Calculated properties

CsRbLiRhBr6 (space group P3m1) (+3% biaxial strain in the (11-20) plane) was studied in PET-OMAD-S (machine-learned potential), where its cell volume per atom equals 32 Å³ per atom.

SnPtS3Se (space group Pm) was studied in PET-OMat-S+D3(BJ) (machine-learned potential), where its cell volume per atom equals 21 Å³ per atom.

Within DFT (PBEsol), ScIn2AlN4 (space group Cmmm) is found to have a cell volume per atom of 11 Å³ per atom.

Rb2HfBr4I2 (space group C2/m) was studied in DFT (PBEsol), where its cell volume per atom equals 36 Å³ per atom.